At the DFT-PBEsol level, a neutral In-on-Ga antisite in InGaNAs (space group R3m) (28-atom cell) shows an average outward displacement of the defect's nearest neighbors of 0.304 angstrom and a maximum host-atom displacement Δr_max of 0.308 angstrom.
At the DFT-r2SCAN level, a neutral Co vacancy in quaternary Heusler VFeCoAl (space group F-43m) (32-atom cell) (remark: doubtful) shows an average outward displacement of the defect's nearest neighbors of -0.062 angstrom and a maximum host-atom displacement Δr_max of 0.069 angstrom.
According to DFT-r2SCAN, a neutral O vacancy (site 1 of 6) in SnSiGeO₆ (space group No. 1) (supercell size: 27 atoms) (remark: doubtful: the result may have an error that comes from the set-up or the analysis) has an average outward displacement of the defect's nearest neighbors of -0.051 angstrom.
At the DFT-PBEsol level, neutral Ca on the Sb site (site 1 of 4) in ordered Ba₀.₅Ca₀.₅Sb₂ (space group No. 6) (supercell size: 24 atoms) shows an average outward displacement of the defect's nearest neighbors of 0.022 angstrom and a maximum host-atom displacement Δr_max of 0.295 angstrom.
At the DFT-PBEsol level, neutral Si on the Sn site in Sn₂Si₅Ge₇ (space group No. 44) (supercell size: 28 atoms) shows an average outward displacement of the defect's nearest neighbors of -0.169 angstrom and a maximum host-atom displacement Δr_max of 0.190 angstrom.
At the PBE+D3(BJ) level, neutral W on the Nb site in NbWS₄ (space group No. 51) (supercell size: 24 atoms) shows an average outward displacement of the defect's nearest neighbors of -0.034 angstrom and a maximum host-atom displacement Δr_max of 0.037 angstrom.
At the DFT-PBEsol level, a neutral Si vacancy in Ge₅Si (space group No. 156) (supercell size: 24 atoms) shows an average outward displacement of the defect's nearest neighbors of -0.507 angstrom and a maximum host-atom displacement Δr_max of 1.633 angstrom.
According to DFT-PBEsol, a neutral Na vacancy in NaBiSSe (space group R3m) (28-atom cell) has an average outward displacement of the defect's nearest neighbors of 0.055 angstrom and a maximum host-atom displacement Δr_max of 0.090 angstrom.
According to DFT-PBE, a neutral Al vacancy in ordered Ga₀.₇₅Al₀.₂₅As (space group No. 156) (supercell size: 32 atoms) has an average outward displacement of the defect's nearest neighbors of -0.134 angstrom and a maximum host-atom displacement Δr_max of 0.234 angstrom.
At the DFT-PBE level, a neutral W vacancy in W2Mo (space group P-3m1) (27-atom cell) shows an average outward displacement of the defect's nearest neighbors of -0.012 angstrom and a maximum host-atom displacement Δr_max of 0.034 angstrom.
According to DFT-PBEsol, neutral Ru on the Pt site in Ru₃Pt (space group No. 221) (supercell size: 32 atoms) has an average outward displacement of the defect's nearest neighbors of -0.022 angstrom and a maximum host-atom displacement Δr_max of 0.022 angstrom.
According to DFT-PBEsol, neutral Ti on the Sr site in Sr₂HfTiO₆ (space group No. 87) (supercell size: 30 atoms) has an average outward displacement of the defect's nearest neighbors of -0.063 angstrom and a maximum host-atom displacement Δr_max of 0.728 angstrom.
According to DFT-PBEsol, a neutral Si vacancy (site 8 of 9) in Ge₂Si₉C (space group No. 156) (supercell size: 48 atoms) has an average outward displacement of the defect's nearest neighbors of 0.237 angstrom and a maximum host-atom displacement Δr_max of 0.486 angstrom.
According to DFT-PBEsol, a neutral Li vacancy (site 1 of 2) in Li₄Cd₂SiGeO₈ (space group No. 6) (supercell size: 32 atoms) has an average outward displacement of the defect's nearest neighbors of 0.151 angstrom and a maximum host-atom displacement Δr_max of 0.228 angstrom.
According to DFT-PBE, a neutral S vacancy (site 3 of 3) in TiSn₃S₇Te (space group No. 160) (supercell size: 24 atoms) has an average outward displacement of the defect's nearest neighbors of 0.205 angstrom and a maximum host-atom displacement Δr_max of 0.207 angstrom.
At the PBE+D3(BJ) level, a neutral S vacancy in ordered MoS₀.₅Se₁.₅ (space group No. 156) (supercell size: 24 atoms) shows an average outward displacement of the defect's nearest neighbors of -0.022 angstrom and a maximum host-atom displacement Δr_max of 0.042 angstrom.
At the DFT-r2SCAN level, a neutral monovacancy in ruthenium (Ru) (space group No. 225) (supercell size: 27 atoms) shows an average outward displacement of the defect's nearest neighbors of 0.031 angstrom and a maximum host-atom displacement Δr_max of 0.031 angstrom.
According to DFT-PBEsol, a neutral La vacancy in LaPtSb (space group No. 216) (supercell size: 24 atoms) has an average outward displacement of the defect's nearest neighbors of -0.074 angstrom and a maximum host-atom displacement Δr_max of 0.129 angstrom.
According to DFT-r2SCAN, a neutral Ag vacancy (site 1 of 3) in Au₃Ag₃In₂ (space group No. 3) (supercell size: 32 atoms) has an average outward displacement of the defect's nearest neighbors of -0.049 angstrom and a maximum host-atom displacement Δr_max of 0.126 angstrom.
According to DFT-r2SCAN, a neutral O vacancy (site 2 of 4) in HfSnGe₂O₈ (space group No. 35) (supercell size: 24 atoms) has an average outward displacement of the defect's nearest neighbors of -0.038 angstrom and a maximum host-atom displacement Δr_max of 0.538 angstrom.
At the PBE+D3(BJ) level, a neutral Ga vacancy (next to 1 Ga and 3 Se) in ordered GaSe₀.₅S₀.₅ (space group No. 164) (supercell size: 32 atoms) shows an average outward displacement of the defect's nearest neighbors of 0.184 angstrom and a maximum host-atom displacement Δr_max of 1.288 angstrom.
At the PBE+D3(BJ) level, a neutral S vacancy (next to 2 Nb and 1 Sn) in SnNbVS6 (space group Cm) (27-atom cell) shows an average outward displacement of the defect's nearest neighbors of 0.281 angstrom and a maximum host-atom displacement Δr_max of 0.334 angstrom.
At the DFT-PBE level, a neutral Nb vacancy in niobium indium carbide MAX phase (supercell size: 32 atoms) shows an average outward displacement of the defect's nearest neighbors of 0.003 angstrom and a maximum host-atom displacement Δr_max of 0.084 angstrom.
At the DFT-PBEsol level, a neutral O vacancy (site 2 of 2) in silica (SiO₂) (space group No. 182) (supercell size: 36 atoms) (remark: doubtful: the cell's symmetry or starting geometry may have kept it from a lower structure) shows an average outward displacement of the defect's nearest neighbors of -0.359 angstrom and a maximum host-atom displacement Δr_max of 0.359 angstrom.